Computed values

DFT (PBEsol) gives a neutral In-on-Ca antisite in Ca3Pd2In3Ge in P31m (27-atom cell) a N(E) within ~0.4 eV of E_F of 0.392 states/eV per atom.

HSE06 hybrid DFT gives aluminum substituting for nickel in NbNiB₂ in Pnma (doped with 12.5% aluminum) a N(E) within ~0.4 eV of E_F of 0.249 states/eV per atom.

DFT (PBEsol) predicts that Bi substituting for Sb in Ca5Sb3 in P63/mcm (1 in 12) has a N(E) within ~0.4 eV of E_F of 0.321 states/eV per atom.

HSEsol gives platinum substituting for iridium (next to 6 Ir, 2 Ru and 5 Si) in RuIr₃Si₂ in Pmc2₁ (1-in-12 replacement) a N(E) within ~0.4 eV of E_F of 0.292 states/eV per atom.

vdW-DF-C09 gives PtTa2Te6 in P-1 a N(E) within ~0.4 eV of E_F of 0.516 states/eV per atom.

HSE06 hybrid DFT predicts that vanadium substituting for tantalum (8-fold site) in Ta₂NbW₄ in Cm (1-in-8 replacement) has a N(E) within ~0.4 eV of E_F of 0.564 states/eV per atom.

vdW-DF-cx gives indium substituting for zinc in La₂Rh₃ZnP₄ in P4̄m2 (1-in-4 replacement) a N(E) within ~0.4 eV of E_F of 0.373 states/eV per atom.

r2SCAN meta-GGA gives Ti3NbNi4 in I4mm a N(E) within ~0.4 eV of E_F of 0.915 states/eV per atom and an enthalpy of mixing ΔH_mix from the P4/nmm end members TiNi and NbNi of -25.09 meV/atom.

r2SCAN+rVV10 predicts that cobalt substituting for platinum (site 3 of 4) in Pt₉AlSn₂ in P4/mmm (1-in-36 replacement) has a N(E) within ~0.4 eV of E_F of 0.381 states/eV per atom, a spin polarization near E_F of -8.82 %, a total spin moment per cell of 2.829 Bohr magnetons and a highest spin magnetic moment among all atomic sites of 2.014 Bohr magnetons.

r2SCAN+SOC gives niobium substituting for tantalum in TaVN in P3m1 (1-in-9 replacement) a N(E) within ~0.4 eV of E_F of 0.524 states/eV per atom.

DFT-LDA predicts that CuAgHfP₂ in Cm has a N(E) within ~0.4 eV of E_F of 0.153 states/eV per atom.

TM gives Au₆Ag₂Ge in Cmmm (remark: doubtful: the cell's symmetry or starting geometry may have kept it from a lower structure) a N(E) within ~0.4 eV of E_F of 0.337 states/eV per atom.